Q: What does BEEF-vdW give for a (100) slab of Ti2Ni (space group I4/mcm) (thickness t = 11.9 Å)?
A: The density of states within about 0.2 eV of the Fermi level is 1.579 states/eV per atom.